First-principles data

DFT (r2SCAN) gives a Zn atom (bonded to 4 O; 3.32 Å from the defect) at interstitial H (charge -1; as H on metal; nearest metals Zn at 1.7 Å, In at 2.0 Å, Zn at 2.5 Å, Ga at 3.1 Å and Zn at 3.1 Å) in a-In–Ga–Zn–O with cation ratio In:Ga:Zn = 1:1:2 (remark: not checked against measurements; a learned potential made the glass; usually not the lowest form at this charge; without the cell's charged background, about 0.2 eV higher per unit of positive charge; with the core hole its sign may differ) an initial-state Zn 1s binding energy relative to the average for zinc in the defect-free film of -0.07 eV and an initial-state contribution to the Zn 1s binding energy shift, referenced to the same atom with no defect present of 0.01 eV.
hybrid DFT (HSE06) gives a Si atom (bonded to 2 Si at 2.35 to 2.38 Å and 1 Ge at 2.39 Å; 2.1 Å from the defect's centre; 4.8 Å into the Si0.75Ge0.25 from the interface) at a Si vacancy (charge -2; 4.5 Å into the Si0.75Ge0.25 from the interface) in a stack of SiO₂/strained-Si₀.₇₅Ge₀.₂₅(110) (in-plane lattice constant of Si) (remark: one small model of the interface) an IAO-derived net atomic charge q(Si) in the ground state of -0.09 e.
ωB97M-V//r2SCAN+rVV10 predicts that the etch reaction MgCl2(s) + HBr(g) → MgClBr(g) + HCl(g) of MgCl₂ bulk (R-3m) (remark: only r2SCAN+rVV10 has a lab check's verdict) has an overall ΔE per removed atom of 2.61 eV.
transition-state theory on rev-vdW-DF2//r2SCAN+rVV10 predicts that the reaction GeCl2(g) + Cl* → GeCl3* (insertion in a surface bond) at a surface Si atom on Cl/Si(110) (1.25 nm² cell) (remark: not checked against measurements; includes the strain of a crowded layer) has a log10 of the rate constant in s⁻¹ from the adsorbed state at 800 °C of 2.8 and a log10 of the rate constant in s⁻¹ from the adsorbed state at 1000 °C of 4.2.